Simulation summary

Q: What does PET-OMAD-S (machine-learned potential) give for Na2SnZrS4 (sodium tin zirconium sulfide) in P2/m?
A: The atomic volume is 21 Å^3/atom.

In experiments on MoC (phase not stated), the density is 9.15 g/cm³ (calculated from X-ray cell).
Q: What does DFT-r2SCAN give for molybdenum monocarbide (MoC) in Cmcm?
A: The a-axis lattice constant is 3.025 Å, the unit-cell parameter b is 9.969 Å, the lattice parameter c is 2.986 Å, the mass per unit volume is 7.965 g/cm^3, the average nearest-neighbour interatomic distance is 2.130 Å and the minimum first-shell distance around Mo is 2.130 Å.

Task: estimate the DFT-PBEsol result for LaYPd2 intermetallic in Amm2 (remark: without LO-TO splitting).
Answer: maximum zone-center phonon frequency (no LO-TO splitting) 150 cm^-1

Task: estimate the SevenNet-l3i5 (machine-learned potential) result for Sc2ZnIn intermetallic in P4/mmm (under +6.75% shear between [100] and [001]).
Answer: lowest zone-center optical phonon frequency (negative if imaginary) 70.55 cm^-1

Q: What does HSE06+BSE give for CaLa2SnO6 in R3?
A: The index of refraction at 589 nm (excitons included) is 2.084.

Q: What does PET-OMAD-S (machine-learned potential) give for K2NaInI4 (potassium sodium indium iodide) in P2/m (-0.75% axial strain in the [010] direction)?
A: The energy relative to the unstrained structure is 0.074 meV atom⁻¹ and the uniaxial stress (tension positive) is -0.081 GPa.

Q: What does HSE12s give for MgSn2HgSe4 in P2/m?
A: The computed electronic band gap is 0.0 eV.

Q: What does DFT-HSE06 give for GaAl2P3 in I-4m2 (+1.2% uniaxial strain along [001])?
A: The computed minimum direct energy gap is 2.667 eV.

Q: What does r²SCAN+D3(BJ) give for Ca2TaNbO7 in Cm?
A: The atomic volume is 16 Å^3/atom.

Q: What does PBEsol+DMFT give for ordered Ba0.5Ca0.5TiO3 in R3?
A: The max. long-lived d moment (PM state) is 0.023 μB and the maximum instantaneous local moment of a d shell is 1.174 μB.

Task: estimate the rVV10 result for Mo2W2Se7S in Cm (-0.5% uniaxial strain along [001]).
Answer: lowest zone-center optical phonon frequency (negative if imaginary) 22.92 cm^-1

Q: What does DFT-r2SCAN give for KCaBiI6 in P312 (-0.8% biaxial strain in the (0001) plane)?
A: The lowest zone-center optical phonon frequency (negative if imaginary) is 19.57 cm^-1, the average high-frequency dielectric constant is 3.857, the directionally averaged long-wavelength refractive index is 1.964 and the ne − no is -0.135.